First-principles data

At the r2SCAN+rVV10 level, the As(0001)/InGaO3(0001) interface shows a minimum distance across the interface d_min of 2.93 Å and an interfacial dipole of 0.19 eV.

According to r2SCAN+rVV10, the TaSi2(0001)/CaCd2Sb2(0001) interface has a minimum distance across the interface d_min of 2.58 Å and an interfacial dipole of 0.19 eV.

At the r2SCAN+rVV10 level, the TbAs(100)/cubic BN(100) interface shows a minimum distance across the interface d_min of 2.17 Å and an interfacial dipole of -0.61 eV.

According to r2SCAN+rVV10, the Zr(10-11)/YPO4(110) interface has a minimum distance across the interface d_min of 2.18 Å and an interfacial dipole of 0.41 eV.

According to r2SCAN+rVV10, Pm-3m MgAu(111) on P-3m1 Pr2O2S(0001) has a minimum distance across the interface d_min of 2.03 Å and an interfacial dipole of 0.77 eV.

At the r2SCAN+rVV10 level, the In(101)/Cu2O(111) interface shows a minimum distance across the interface d_min of 2.69 Å and an interfacial dipole of -0.36 eV.

At the r2SCAN+rVV10 level, the tetragonal MoO2(001)/Sb2S3(100) interface shows a minimum distance across the interface d_min of 1.99 Å and an interfacial dipole of 1.07 eV.

At the r2SCAN+rVV10 level, the Pd2B(101)/hexagonal GaN(11-20) interface shows a minimum distance across the interface d_min of 2.15 Å and an interfacial dipole of 0.32 eV.

According to r2SCAN+rVV10, P-421m BaSe3(001) on P41212 SiO2(001) has a minimum distance across the interface d_min of 2.28 Å and an interfacial dipole of -1.87 eV.

According to r2SCAN+rVV10, I4/mmm TaNi2(001) on 6H SiC(10-10) has a minimum distance across the interface d_min of 2.02 Å and an interfacial dipole of -0.07 eV.

According to r2SCAN+rVV10, the CrSb(0001)/UO2F2(0001) interface has a minimum distance across the interface d_min of 1.94 Å and an interfacial dipole of -3.36 eV.

At the r2SCAN+rVV10 level, the Pt2Te3(0001)/BaCl2(001) interface shows a minimum distance across the interface d_min of 3.33 Å and an interfacial dipole of 0.10 eV.